Calculated properties

crystal; system; functional; remark; energy of molecular adsorption, with negative values meaning bound [eV]
amorphous HfO2 with 6.7 OH/nm²; "ZrCl4 adsorbed on a full inhibitor layer of (dimethylamino)trimethylsilane (bound by SiMe3(NMe2) + H* → SiC3H9* + C2H7N; 2.5 per nm²), slab cell with a surface area of 1.19 nm²"; HSE06-D3(BJ)//r2SCAN+rVV10; "not checked against measurements; one patch of a glass that a learned potential made"; -1.48